Computed values

1. O<sub>4</sub>SiTi in P2: revPBE (remark: doubtful: it includes the strain energy of another functional's geometry) ΔE<sub>f</sub> -2.71 eV atom⁻¹